First-principles data

Q: What does r2SCAN+rVV10 with HSE06 band edges give for 1:2 ordered perovskite Ba$_3$MgNb$_2$O$_9$(01$\bar{1}$1) on top of hexagonal WSe$_2$(0001), fit 2?
A: The valence band offset (film relative to the substrate) is -1.79 eV and the conduction band offset (film relative to the substrate) is 1.05 eV.

Task: estimate the r2SCAN result for a ZrSi contact on AlP(110).
Answer: interfacial energy -0.00177 J/m^2